formula, symmetry, case, method, net magnetic moment of the simulation cell (spin only) [μ_B], largest local spin magnetic moment μ_spin [μ_B]
monoclinic InVO4, C2/m, "Ag substituting for In (site 2 of 2), 1 in 4", DFT (PBEsol), 2, 0.720